{"formula": "(111)-oriented CoSi2 with a bare surface ending in the atomic planes Si, Co, Si", "case": "surface Co atom (bonded to 7 Si, and to Cl of the adsorbate; 0.5 Å below the adsorbate-free surface's top heavy atom; one of 2 alike) beside reacted SOCl2 (split into OS (on Co and Si) and 2 × Cl (on Co and Si)), adsorption density 0.91 nm⁻²", "xc": "r2SCAN+rVV10", "remark": "other products may be lower", "shortest Co–Si bond [Å]": 2.29, "longest Co–Si bond [Å]": 2.38, "Co–Cl bond length to the adsorbate [Å]": 2.42}